Calculated properties

Crystal; Symmetry; Functional; Remark; E_mix (ref. SrTiO3 and SrZrO3, both P21/m) [meV atom⁻¹]
ordered SrZr0.5Ti0.5O3; Pm; PBE0; doubtful: it includes the strain energy of another functional's geometry; 8.577